Calculated properties

[r2SCAN] amorphous InGaZnO4 (cooled at 270 K/ps), In atom (bonded to 6 O; 3.80 Å from the defect) at an O vacancy (charge 0; the missing O was bonded to 1 In, 2 Ga and 1 Zn; nearest metals In at 1.2 Å, Ga at 1.7 Å, Ga at 2.3 Å, Zn at 2.6 Å and In at 3.6 Å) (remark: such values missed their lab check, which had only other elements; a learned potential made the glass): quadrupole coupling C_Q of ¹¹⁵In = -193 MHz, field-gradient asymmetry η = 0.52